Relaxed structures from a DFT study of interstitial O near the interface of Al2SiO5 on GaN(0001)

They can include metastable forms and reference structures, such as a clean host or a free molecule. Learned potentials proposed many of the starting structures, and made any amorphous part.

A periodic cell (Al60Ga150H8N150O153Si30), relaxed in HSE06:
551
Lattice="11.037 11.47 0 -11.92 11.47 0 0.5053 -0.5656 23.5528" pbc="T T T"
N -6.505 6.278 0
N -8.328 12.392 0.038
N 3.156 12.389 0.035
N -0.718 16.186 -0.001
N 0.476 1.657 0.064
N 2.704 3.958 0.094
N -3.397 5.547 0.086
N -1.185 7.842 0.076
N -4.237 8.596 0.062
N -10.481 10.129 0.053
N 1.011 10.127 0.051
N -2.089 10.861 0.091
N 9.392 10.861 0.083
N 0.041 13.118 0.078
N 2.271 15.421 0.11
N -3.825 17.001 0.084
N -1.596 19.297 0.114
Ga 3.65 7.534 0.533
Ga 5.891 9.809 0.519
Ga -3.454 12.181 0.511
Ga 8.021 12.18 0.484
Ga -6.53 12.961 0.502
Ga 4.96 12.95 0.476
Ga -4.338 15.192 0.55
Ga 1.429 5.295 0.631
Ga -1.597 6.002 0.62
Ga -4.779 6.817 0.638
Ga -5.629 9.824 0.573
Ga -8.659 10.555 0.6
Ga 2.835 10.552 0.599
Ga 7.14 15.197 0.556
Ga -7.401 15.983 0.579
Ga 4.082 15.977 0.594
Ga -2.034 17.46 0.643
Ga -5.205 18.294 0.602
Ga 3.201 18.999 0.55
Ga -0.784 2.998 0.652
Ga 0.599 8.325 0.663
Ga -2.536 9.073 0.733
Ga -11.809 11.372 0.723
Ga -0.321 11.365 0.728
Ga -9.671 13.659 0.695
Ga 1.815 13.65 0.706
Ga -1.222 14.452 0.667
Ga 0.996 16.757 0.658
Ga 0.172 19.796 0.693
Ga -2.989 20.531 0.699
N -3.874 3.736 2.521
N -7.856 7.558 2.549
N 3.623 7.558 2.529
N -5.628 9.876 2.538
N 5.861 9.871 2.504
N -3.445 12.151 2.491
N 8.034 12.154 2.472
N -6.518 12.912 2.483
N 4.964 12.909 2.468
N -4.316 15.202 2.519
N -0.783 2.976 2.595
N 1.433 5.292 2.583
N -1.648 6.035 2.576
N -4.751 6.805 2.594
N 0.568 8.328 2.595
N -2.528 9.094 2.648
N -8.717 10.616 2.563
N 2.767 10.613 2.558
N -11.819 11.375 2.64
N -0.339 11.37 2.644
N -9.623 13.659 2.619
N 1.857 13.655 2.628
N -1.224 14.44 2.609
N -7.403 15.963 2.551
N 4.076 15.962 2.564
N 0.994 16.758 2.605
N -2.086 17.499 2.591
N -5.189 18.272 2.571
N 0.133 19.801 2.618
N -2.968 20.562 2.627
Ga -2.564 2.46 3.171
Ga 2.757 3.994 3.193
Ga -0.33 4.763 3.215
Ga -3.428 5.52 3.187
Ga -6.528 6.284 3.18
Ga 4.955 6.285 3.16
Ga 1.893 7.059 3.232
Ga -1.198 7.812 3.236
Ga -4.319 8.589 3.212
Ga 7.163 8.586 3.192
Ga -7.396 9.336 3.185
Ga 4.097 9.336 3.164
Ga -10.47 10.116 3.248
Ga 1.014 10.109 3.239
Ga -2.123 10.891 3.232
Ga 9.352 10.889 3.215
Ga 6.28 11.646 3.154
Ga -5.202 11.652 3.175
Ga -8.271 12.392 3.2
Ga 3.215 12.389 3.196
Ga -3.006 13.932 3.182
Ga -6.082 14.695 3.163
Ga 5.399 14.689 3.162
Ga 2.318 15.46 3.206
Ga -0.77 16.228 3.23
Ga -3.872 16.99 3.182
Ga -1.643 19.284 3.233
Ga 0.532 1.697 3.252
Ga 0.094 13.161 3.26
Ga 1.452 18.527 3.252
N -2.553 2.461 5.129
N -3.429 5.522 5.145
N -6.531 6.289 5.14
N 4.95 6.287 5.123
N 7.16 8.591 5.149
N 4.077 9.348 5.133
N 6.28 11.649 5.121
N -5.198 11.65 5.137
N -2.995 13.931 5.138
N -6.084 14.698 5.124
N 5.394 14.696 5.124
N -3.87 16.991 5.141
N 0.54 1.695 5.197
N 2.746 3.987 5.153
N -0.333 4.757 5.161
N 1.873 7.06 5.177
N -1.208 7.827 5.182
N -4.321 8.592 5.164
N -7.406 9.35 5.151
N -10.488 10.121 5.194
N 0.992 10.119 5.186
N -2.112 10.889 5.177
N 9.365 10.89 5.164
N -8.287 12.399 5.159
N 3.194 12.399 5.156
N 0.099 13.162 5.204
N 2.304 15.457 5.164
N -0.774 16.227 5.174
N 1.429 18.531 5.195
N -1.65 19.297 5.18
Ga 0.094 -0.09 5.827
Ga 2.313 2.208 5.81
Ga -0.791 2.975 5.785
Ga -3.879 3.733 5.763
Ga 4.513 4.51 5.767
Ga 1.435 5.269 5.79
Ga -1.659 6.034 5.776
Ga -4.769 6.798 5.77
Ga 6.71 6.797 5.757
Ga -7.834 7.567 5.804
Ga 3.649 7.565 5.786
Ga 0.56 8.339 5.824
Ga -2.553 9.097 5.797
Ga 8.927 9.099 5.786
Ga -5.649 9.865 5.793
Ga 5.833 9.865 5.779
Ga -8.722 10.619 5.825
Ga 2.761 10.615 5.812
Ga -0.344 11.376 5.832
Ga -3.437 12.158 5.797
Ga 8.039 12.157 5.785
Ga -6.527 12.924 5.779
Ga 4.955 12.92 5.775
Ga 1.873 13.676 5.812
Ga -1.232 14.445 5.793
Ga -4.321 15.206 5.767
Ga 4.072 15.977 5.773
Ga 0.992 16.739 5.803
Ga -2.103 17.507 5.78
Ga 0.112 19.811 5.833
N -0.788 2.977 7.737
N -3.882 3.733 7.718
N 4.5 4.513 7.722
N 1.432 5.275 7.738
N -1.652 6.038 7.718
N -4.779 6.799 7.722
N 6.701 6.795 7.708
N 3.643 7.562 7.734
N 8.929 9.1 7.738
N -5.657 9.87 7.747
N 5.823 9.87 7.736
N -3.427 12.16 7.747
N 8.044 12.161 7.737
N -6.542 12.932 7.728
N 4.936 12.932 7.725
N -1.229 14.45 7.743
N -4.323 15.205 7.722
N 4.057 15.984 7.726
N -2.095 17.514 7.726
N 0.084 -0.091 7.792
N 2.301 2.205 7.78
N -7.84 7.567 7.751
N 0.565 8.359 7.778
N -2.553 9.095 7.75
N -8.736 10.618 7.79
N 2.744 10.616 7.778
N -0.356 11.375 7.797
N 1.859 13.677 7.782
N 0.989 16.749 7.751
N 0.116 19.831 7.788
Ga -3.432 5.533 8.303
Ga 7.156 8.577 8.34
Ga -5.208 11.668 8.346
Ga 6.268 11.666 8.344
Ga -3.875 17.006 8.307
Ga 0.519 1.698 8.391
Ga -2.549 2.473 8.371
Ga 2.749 4.006 8.385
Ga -0.33 4.76 8.351
Ga -6.54 6.284 8.4
Ga 4.944 6.283 8.393
Ga 1.887 7.058 8.38
Ga -1.208 7.824 8.356
Ga -4.329 8.582 8.362
Ga -7.415 9.332 8.431
Ga 4.065 9.327 8.412
Ga -2.133 10.87 8.423
Ga 9.342 10.875 8.412
Ga -8.283 12.395 8.41
Ga 3.193 12.394 8.402
Ga 0.076 13.17 8.391
Ga -2.99 13.947 8.375
Ga -6.102 14.719 8.358
Ga 5.376 14.72 8.356
Ga 2.306 15.478 8.391
Ga -0.775 16.235 8.36
Ga 1.438 18.534 8.395
Ga -1.658 19.302 8.371
Ga -10.496 10.142 8.473
Ga 0.988 10.139 8.467
N -3.414 5.546 10.229
N -3.858 17.021 10.236
N -2.54 2.491 10.335
N -0.318 4.757 10.302
N 1.89 7.055 10.313
N -1.178 7.813 10.292
N -4.344 8.571 10.304
N 7.147 8.563 10.27
N -5.215 11.7 10.27
N 6.251 11.696 10.276
N -2.98 13.968 10.338
N -6.112 14.737 10.306
N 5.362 14.741 10.303
N -0.765 16.235 10.313
N 1.433 18.537 10.33
N -1.639 19.297 10.315
N 0.496 1.697 10.359
N 2.732 4.007 10.355
N 4.937 6.261 10.356
N -7.418 9.307 10.385
N 4.059 9.299 10.365
N -2.176 10.863 10.403
N 9.298 10.879 10.382
N -8.287 12.391 10.381
N 3.182 12.391 10.373
N 0.05 13.17 10.356
N 2.287 15.484 10.36
N 4.485 17.736 10.36
N -10.514 10.18 10.49
N 0.973 10.175 10.485
Ga -3.89 3.793 10.849
Ga -1.656 6.041 10.841
Ga 2.28 2.208 10.885
Ga 1.425 5.303 10.95
Ga -4.768 6.778 10.883
Ga 6.714 6.789 10.889
Ga 0.574 8.324 10.933
Ga -5.642 9.888 10.9
Ga 5.839 9.869 10.859
Ga -6.522 12.94 10.937
Ga 4.942 12.947 10.925
Ga 1.833 13.682 10.88
Ga -4.332 15.27 10.854
Ga -2.104 17.519 10.852
Ga -0.787 3.01 10.971
Ga 4.491 4.508 11.031
Ga -2.573 9.021 10.995
Ga 8.888 9.049 11.003
Ga -0.441 11.414 11.043
Ga 11.025 11.415 11.046
Ga -3.488 12.191 10.959
Ga 7.984 12.187 10.961
Ga -1.23 14.485 10.976
Ga 4.047 15.983 11.037
Ga 0.979 16.78 10.963
Ga 0.116 19.806 10.953
Ga -7.856 7.531 11.106
Ga 3.631 7.524 11.098
Ga -8.677 10.6 11.115
Ga 2.812 10.595 11.105
H -2.446 8.659 12.48
H 9.013 8.862 12.52
O 6.151 10.13 12.579
O -5.496 10.353 12.613
O 2.224 2.089 12.748
O -3.914 3.814 12.696
O -1.696 5.668 12.684
O -4.639 6.396 12.667
O 0.937 8.178 12.744
O 1.767 13.586 12.741
O -4.373 15.326 12.704
O -2.145 17.169 12.703
O -5.059 17.945 12.689
O 7.859 12.528 12.839
O -3.587 12.569 12.828
O -6.472 13.3 12.799
O 4.981 13.299 12.783
O 0.437 19.679 12.773
O -0.43 0.385 12.908
O -0.378 3.167 12.878
O 4.151 4.168 12.901
O 1.176 5.463 12.852
O 3.555 7.092 12.878
O -8.217 10.471 12.892
O 3.331 10.463 12.871
O -0.851 11.865 12.893
O -0.835 14.65 12.886
O 3.699 15.649 12.91
O 0.721 16.945 12.866
O 3.084 18.574 12.884
Al 6.632 13.723 13.415
Al -4.817 13.751 13.413
Al 0.599 1.78 13.509
Al -0.347 4.843 13.477
Al -3.293 5.417 13.489
Al 0.154 13.266 13.512
Al -0.803 16.325 13.488
Al -3.744 16.931 13.508
Al -8.063 13.716 13.599
Al 3.398 13.734 13.6
Al 2.149 6.662 13.778
Al 1.69 18.142 13.796
Al -2.432 11.658 13.874
Al 9.031 11.68 13.916
O -3.348 10.092 13.992
Si -5.034 10.075 14.091
Si 6.416 10.072 14.123
Si 0.542 8.828 14.169
O 8.107 10.129 14.231
Si 0.072 20.307 14.212
Al -5.12 7.038 14.269
Al 6.352 7.083 14.304
Si 4.28 4.776 14.426
O 1.313 10.226 14.387
Si -8.633 10.813 14.392
Si 2.851 10.819 14.353
Si 3.816 16.252 14.44
O -0.99 8.879 14.484
O -10.166 10.212 14.468
O -3.35 7.03 14.601
O -5.533 8.641 14.606
O 2.97 12.386 14.625
O -1.453 20.38 14.574
O -8.472 12.383 14.664
O -3.8 18.539 14.66
O 5.562 5.616 14.812
Al -2.654 8.633 14.839
O 5.937 8.67 14.754
O 5.104 17.079 14.826
O -2.707 4.478 14.863
O -3.168 15.972 14.868
Al 8.818 8.647 14.994
O 5.844 11.274 14.991
O 2.953 5.516 15.078
O 1.169 7.563 15.069
O -4.789 13.863 15.088
O 6.607 13.939 15.078
O -7.812 14.734 15.122
O 3.609 14.749 15.132
O 2.503 17.017 15.1
O 0.696 19.021 15.086
O 0.766 1.709 15.18
O -5.447 11.167 15.172
O 0.309 13.202 15.19
O -0.29 5.286 15.253
O -0.741 16.74 15.275
O -2.201 12.192 15.462
O 9.224 12.319 15.472
O -7.945 10.29 15.848
O 3.501 10.308 15.822
Si -1.714 4.8 16.014
Si -2.162 16.215 16.027
Al 0.123 6.777 16.422
O -2.895 9.227 16.408
Al -0.332 18.231 16.445
Al 0.613 12.251 16.535
Al 1.083 0.864 16.585
Al 5.064 11.227 16.551
Si -5.231 13.897 16.581
Si 6.175 13.994 16.574
O 8.681 9.102 16.66
Al -6.313 11.086 16.655
Al -8.261 13.86 16.721
O -1.354 3.414 16.847
O -6.597 12.979 16.833
O 4.812 13.068 16.827
Al 3.103 13.926 16.758
O -1.813 14.812 16.808
O 1.776 3.532 16.928
Al 2.795 5.046 16.949
O 0.77 10.548 16.855
O -10.723 10.613 16.909
O 1.356 14.991 16.906
O -1.802 6.13 16.953
Al -2.428 12.793 17.01
Al 9.039 13.036 16.983
Al 2.348 16.553 16.968
O -2.251 17.537 16.997
O -5.319 15.346 17.229
O 6.086 15.443 17.214
O -9.213 12.464 17.305
O 2.22 12.453 17.287
O 1.474 6.188 17.405
O -0.327 8.149 17.399
Al -8.832 10.648 17.403
Al 2.648 10.633 17.4
O 1.026 17.666 17.43
O -0.756 19.616 17.418
O 6.468 10.489 17.508
O -4.134 13.075 17.538
O 7.313 13.215 17.511
O 3.888 6.545 17.647
Al -0.19 14.675 17.61
Al 0.266 3.293 17.702
O 4.004 3.853 17.746
O 6.723 6.747 17.684
Si 8.019 10.047 17.71
O 3.444 18.112 17.698
O -4.775 6.803 17.769
Si -3.338 9.695 17.83
O -4.948 10.136 17.783
O -0.609 12.835 17.844
O 3.523 15.384 17.785
O -0.123 1.464 17.882
Si 0.397 9.413 17.97
Si -0.084 20.915 17.982
O 8.919 11.384 18.144
Al -3.051 6.742 18.235
O 2.024 9.042 18.187
O -9.488 9.083 18.229
O -7.271 10.8 18.216
O 4.204 10.808 18.19
O -2.545 11.176 18.226
Al -3.546 17.98 18.259
Al 2.445 7.319 18.44
Si -6.17 6.912 18.544
Si 5.319 6.861 18.462
Al 1.964 18.817 18.467
Al -6.372 15.516 18.602
Al 5.08 15.571 18.62
O -3.021 8.449 18.82
O 7.568 9.07 18.977
O 4.931 8.291 19.114
Al 5.512 10.01 19.1
O -0.577 15.52 19.074
O -0.145 4.141 19.154
Al -6.043 10.064 19.233
O -0.216 10.209 19.197
Al -1.164 11.625 19.25
Al 10.309 11.722 19.214
O -0.801 21.685 19.173
O -2.636 5.325 19.278
O -6.527 8.314 19.299
O -3.113 16.595 19.274
O -2.284 2.566 19.403
O 8.376 7.986 19.423
Al -4.36 13.179 19.405
Al 7.111 13.237 19.383
O 5.391 5.575 19.517
O -2.687 13.897 19.45
O -5.704 14.267 19.646
O 5.753 14.306 19.64
Si -2.091 15.443 19.637
O 4.909 17.073 19.57
Si -1.697 4.106 19.656
O 2.081 6.946 20.038
O -4.817 11.544 19.998
O 6.758 11.56 19.959
O 1.645 18.418 20.062
O -0.79 0.937 20.889
O -1.204 12.333 20.925
O 5.418 9.978 20.985
O -6.133 10.021 21.094
O 1.431 2.562 21.319
O -1.337 3.819 21.281
O 2.333 4.722 21.321
O -2.076 7.305 21.322
O 6.334 7.495 21.336
O -10.226 11.069 21.297
O 1.335 11.085 21.317
O -4.225 13.473 21.344
O 7.25 13.506 21.323
O 1.008 14.016 21.343
O -1.709 15.22 21.262
O 1.926 16.168 21.331
O -5.132 7.495 21.366
O 2.949 9.032 21.374
O -8.558 9.056 21.375
O -3.443 9.832 21.363
O 8.119 9.824 21.41
Si 6.814 10.748 21.435
O -7.3 14.09 21.416
O 4.191 14.056 21.431
O -2.474 18.566 21.419
Al -5.833 5.883 21.532
Al 5.66 5.878 21.512
O 0.311 6.032 21.488
Si 2.417 6.355 21.493
O 4.051 6.682 21.495
Al 7.992 8.061 21.515
Al -6.885 8.435 21.545
O 0.252 8.643 21.466
Si -4.723 10.779 21.497
Si -5.667 14.406 21.516
Si 5.811 14.415 21.519
O -5.238 15.953 21.497
O 6.232 15.964 21.51
O -0.038 17.476 21.538
Si 1.95 17.801 21.517
O 3.591 18.155 21.537
O -0.213 20.082 21.471
Al -2.029 2.157 21.552
Al 0.478 4.233 21.589
Al 4.632 8.443 21.552
Al -2.45 13.572 21.555
Al 0.074 15.661 21.64
Al -3.549 8.119 21.718
Al 0.83 0.989 21.762
Al 3.061 3.204 21.803
Si -9.972 9.576 21.833
Si 1.543 9.581 21.83
Al 0.416 12.438 21.776
Al 2.642 14.653 21.819
Si -0.59 7.317 21.875
Si -0.993 18.732 21.924
H -2.936 4.998 22.621
H -1.581 10.219 22.627
H 9.884 10.214 22.619
H -7.87 11.826 22.573
H 3.6 11.825 22.57
H -3.337 16.47 22.618
N 6.749 11.117 23.216
N -4.735 11.121 23.264
N -2.002 1.927 23.437
N 2.327 6.52 23.373
N -2.439 13.384 23.446
N -5.595 14.154 23.418
N 5.89 14.157 23.422
N 1.888 17.978 23.407
N 0.221 4.167 23.523
N 5.481 5.712 23.532
N 7.764 8.008 23.532
N -6.848 8.737 23.511
N 4.648 8.741 23.496
